C-doped 2H-WSe2 (P63/mmc) with 2.08% of Se sites substituted (6.7×10²⁰ cm⁻³), non-SOC calculation, bulk layered phase, ordered array of charge-neutral dopants, undoped lattice constants from r2SCAN+rVV10
functional: LAK on r²SCAN+rVV10 geometries
remark: not checked against measurements
shift on doping of the lowest level into which the conduction band edge splits: -0.604 eV
spectral weight of the lowest level into which the conduction band edge splits: 7 %
shift on doping of the second-lowest level into which the conduction band edge splits: 0.036 eV
spectral weight of the second-lowest level into which the conduction band edge splits: 67 %
shift on doping of the third-lowest level into which the conduction band edge splits: 0.124 eV
spectral weight of the third-lowest level into which the conduction band edge splits: 13 %

2H-WSe2 (P63/mmc) doped on the Se site to S/(S + Se) = 6.25% (2.0×10²¹ cm⁻³), non-SOC calculation, bulk layered phase, ordered array of charge-neutral dopants, undoped lattice constants from r2SCAN+rVV10
functional: TASK on r²SCAN+rVV10 geometries
remark: not checked against measurements; the conduction band edge is ill-defined
shift on doping of the lowest level into which the conduction band edge splits: -0.018 eV
spectral weight of the lowest level into which the conduction band edge splits: 37 %
shift on doping of the second-lowest level into which the conduction band edge splits: 0.031 eV
spectral weight of the second-lowest level into which the conduction band edge splits: 50 %
shift on doping of the third-lowest level into which the conduction band edge splits: 0.086 eV
spectral weight of the third-lowest level into which the conduction band edge splits: 12 %

3C-SiC (F-43m) with Se on 3.12% of the C sites (1.5×10²¹ cm⁻³), periodic array of neutral dopants, at the undoped r2SCAN lattice, no spin-orbit coupling
functional: HSE06 on r²SCAN geometries
remark: not checked against measurements
shift on doping of the lowest level into which the conduction band edge splits: -0.799 eV
spectral weight of the lowest level into which the conduction band edge splits: 32 %
shift on doping of the second-lowest level into which the conduction band edge splits: 0.011 eV
spectral weight of the second-lowest level into which the conduction band edge splits: 66 %

oxygen-doped SiGe (F-43m) with a dopant concentration of 7.3×10²⁰ atoms/cm³ (3.12% of the germanium replaced), ordered alloy, periodic array of neutral dopants, at the undoped r2SCAN lattice, site symmetry mm2, no spin-orbit coupling
functional: TASK on r²SCAN geometries
remark: not checked against measurements
shift on doping of the lowest level into which the conduction band edge splits: -0.030 eV
spectral weight of the lowest level into which the conduction band edge splits: 77 %
shift on doping of the second-lowest level into which the conduction band edge splits: 0.096 eV
spectral weight of the second-lowest level into which the conduction band edge splits: 14 %

3C-SiC crystal (F-43m) with 1.5×10²¹ manganese atoms per cubic centimeter incorporated on 3.12% of its carbon sites, dopants neutral and periodically arranged, cell fixed at undoped r2SCAN, Wyckoff site symmetry m, no SOC
functional: HSE06 on r²SCAN geometries
remark: not checked against measurements; another form is close in energy, and other methods may prefer it
shift on doping of the lowest level into which the conduction band edge splits (minority spin): -1.078 eV
spectral weight of the lowest level into which the conduction band edge splits (minority spin): 8 %
shift on doping of the second-lowest level into which the conduction band edge splits (minority spin): -0.713 eV
spectral weight of the second-lowest level into which the conduction band edge splits (minority spin): 10 %
shift on doping of the third-lowest level into which the conduction band edge splits (minority spin): 0.040 eV
spectral weight of the third-lowest level into which the conduction band edge splits (minority spin): 31 %

c-BN:O (F-43m) with O_N on 1.56% of N sites, 1.3×10²¹ cm⁻³, non-SOC calculation, ordered array of neutral impurities, host at its undoped r2SCAN lattice constants
functional: LAK on r²SCAN geometries
remark: not checked against measurements
shift on doping of the lowest level into which the conduction band edge splits: -0.452 eV
spectral weight of the lowest level into which the conduction band edge splits: 30 %
shift on doping of the second-lowest level into which the conduction band edge splits: 0.042 eV
spectral weight of the second-lowest level into which the conduction band edge splits: 67 %

carbon-doped InSb (F-43m) with a dopant concentration of 4.5×10²⁰ atoms/cm³ (3.12% of the antimony replaced), neutral dopants in a periodic supercell, lattice constants fixed at the undoped r2SCAN+rVV10 values, without SOC
functional: TASK on r²SCAN geometries
remark: not checked against measurements
shift on doping of the lowest level into which the conduction band edge splits: -0.239 eV
spectral weight of the lowest level into which the conduction band edge splits: 85 %
shift on doping of the second-lowest level into which the conduction band edge splits: 0.651 eV
spectral weight of the second-lowest level into which the conduction band edge splits: 11 %

N-doped Si3Ge (P-4m2, 3.12% of Ge sites substituted, 3.8×10²⁰ cm⁻³), ordered alloy, periodic neutral dopants, undoped r2SCAN lattice, site symmetry m, no SOC
functional: r2SCAN meta-GGA
remark: not checked against measurements; another form is close in energy, and other methods may prefer it; the conduction band edge is ill-defined
shift on doping of the lowest level into which the conduction band edge splits (minority spin): -0.259 eV
spectral weight of the lowest level into which the conduction band edge splits (minority spin): 27 %
shift on doping of the second-lowest level into which the conduction band edge splits (minority spin): 0.090 eV
spectral weight of the second-lowest level into which the conduction band edge splits (minority spin): 67 %

MgZnO2 (Pmc21) with 6.25% of the Zn sites occupied by Zr (1.3×10²¹ cm⁻³), chemically ordered alloy, periodic neutral impurities, r2SCAN lattice of the undoped host, spin-orbit coupling neglected
functional: HSE06 on r²SCAN geometries
remark: not checked against measurements; the conduction band edge is ill-defined
shift on doping of the lowest level into which the conduction band edge splits: -0.764 eV
spectral weight of the lowest level into which the conduction band edge splits: 58 %
shift on doping of the second-lowest level into which the conduction band edge splits: 0.904 eV
spectral weight of the second-lowest level into which the conduction band edge splits: 36 %

C-doped AlN (P63mc, 1.39% of Al sites substituted, 6.7×10²⁰ cm⁻³), dopants neutral and periodically arranged, cell fixed at undoped r2SCAN, Wyckoff site symmetry m, no SOC
functional: TASK on r²SCAN geometries
remark: not checked against measurements; another form is close in energy, and other methods may prefer it
shift on doping of the lowest level into which the conduction band edge splits (majority spin): -0.231 eV
spectral weight of the lowest level into which the conduction band edge splits (majority spin): 66 %
shift on doping of the second-lowest level into which the conduction band edge splits (majority spin): 0.337 eV
spectral weight of the second-lowest level into which the conduction band edge splits (majority spin): 30 %

diamond (Fd-3m) with 0.781% of the C atoms replaced by As (1.4×10²¹ cm⁻³), non-SOC calculation, ordered array of neutral impurities, host at its undoped r2SCAN lattice constants
functional: r2SCAN meta-GGA
remark: not checked against measurements
shift on doping of the lowest level into which the conduction band edge splits: -0.204 eV
spectral weight of the lowest level into which the conduction band edge splits: 50 %
shift on doping of the second-lowest level into which the conduction band edge splits: -0.060 eV
spectral weight of the second-lowest level into which the conduction band edge splits: 46 %

2H-MoTe2 (P63/mmc) doped on the Te site to Br/(Br + Te) = 6.25% (1.6×10²¹ cm⁻³), bulk layered crystal, periodic neutral dopants, undoped r2SCAN+rVV10 lattice, site symmetry m, no SOC
functional: r²SCAN on r²SCAN+rVV10 geometries
remark: not checked against measurements; another form is close in energy, and other methods may prefer it; its carriers are neither clearly free nor bound; the conduction band edge is ill-defined
shift on doping of the lowest level into which the conduction band edge splits (minority spin): -0.052 eV
spectral weight of the lowest level into which the conduction band edge splits (minority spin): 43 %
shift on doping of the second-lowest level into which the conduction band edge splits (minority spin): 0.077 eV
spectral weight of the second-lowest level into which the conduction band edge splits (minority spin): 42 %